At the PET-OMAD-S (machine-learned potential) level, the (110) surface of Sr2PdAg [P4/mmm] (10.6 Å film) shows a surface energy per unit area of 0.50 J/m2. At the HSE06 level, Ba6Au3SbAs2 [Immm, no. 71] shows a modulus of rigidity (Hill average) of 21.34 GPa, a Young's modulus (Voigt–Reuss–Hill average) of 53.26 GPa, a ΔH_mix relative to Ba2AuSb (Fm-3m) and Ba2AuAs (Fm-3m) of 0.745 meV/atom, a Hill-averaged Poisson ratio of 0.248, a polycrystalline longitudinal elastic wave velocity vl of 2.999 km/s and an aggregate shear-wave velocity VS of 1.737 km/s. At the HSE06 level, the (11-20) face of Pt2NiCuAl6 [P3m1, no. 156] (film thickness 8.3 Å) shows an electronic DOS in a window of about ±0.2 eV centered on the Fermi energy of 0.287 states/eV per atom. At the PET-OMat-S (machine-learned potential) level, Ag substituting for Al in V2AlC MAX phase [P63/mmc] (1 in 8) shows a substitutional energy of 1.28 eV.